r2SCAN meta-GGA run on La₂LuSi₂ (space group P4/mbm, No. 127) finished: R at λ = 450 nm = 44 %, R at λ = 550 nm = 51 %, R at λ = 633 nm = 47 %, R at λ = 650 nm = 47 %
r2SCAN meta-GGA run on ZrFeRh4Zn2 (space group P4/mmm) finished: R at λ = 450 nm = 57 %, R at λ = 550 nm = 52 %, R at λ = 633 nm = 53 %, R at λ = 650 nm = 54 %
r2SCAN meta-GGA run on Y₂CoIr (space group Fm3̄m, No. 225) finished: R at λ = 450 nm = 47 %, R at λ = 550 nm = 50 %, R at λ = 633 nm = 57 %, R at λ = 650 nm = 57 %
r2SCAN meta-GGA run on Zr₂TiNi (space group P4mm, No. 99) finished: R at λ = 450 nm = 52 %, R at λ = 550 nm = 61 %, R at λ = 633 nm = 66 %, R at λ = 650 nm = 66 %
r2SCAN+rVV10 run on CaIn2Bi2 (space group I4/mmm) finished: R at λ = 450 nm = 59 %, R at λ = 550 nm = 53 %, R at λ = 633 nm = 57 %, R at λ = 650 nm = 58 %
r2SCAN meta-GGA run on Sr₂Pt₇ZnP₃ (space group I4̄m2, No. 119) finished: R at λ = 450 nm = 48 %, R at λ = 550 nm = 53 %, R at λ = 633 nm = 55 %, R at λ = 650 nm = 56 %
r2SCAN meta-GGA run on Sc₂Pd₆Ga (space group R3̄m, No. 166) finished: R at λ = 450 nm = 59 %, R at λ = 550 nm = 58 %, R at λ = 633 nm = 59 %, R at λ = 650 nm = 58 %
r2SCAN meta-GGA run on CaYCu₂Ga₄ (space group Amm2, No. 38) finished: R at λ = 450 nm = 53 %, R at λ = 550 nm = 58 %, R at λ = 633 nm = 60 %, R at λ = 650 nm = 60 %
r2SCAN meta-GGA run on Pd₄Au₄Sn (space group I4/mmm, No. 139) finished: R at λ = 450 nm = 52 %, R at λ = 550 nm = 57 %, R at λ = 633 nm = 59 %, R at λ = 650 nm = 61 %
r2SCAN meta-GGA run on CaHf4Pd5 (space group P4/mmm) finished: R at λ = 450 nm = 33 %, R at λ = 550 nm = 49 %, R at λ = 633 nm = 60 %, R at λ = 650 nm = 62 %
r2SCAN meta-GGA run on MgSn₅ (space group C2/m, No. 12) finished: R at λ = 450 nm = 86 %, R at λ = 550 nm = 86 %, R at λ = 633 nm = 86 %, R at λ = 650 nm = 86 %
r2SCAN meta-GGA run on NiRh4Ga5 (space group P4/mmm) finished: R at λ = 450 nm = 46 %, R at λ = 550 nm = 46 %, R at λ = 633 nm = 46 %, R at λ = 650 nm = 47 %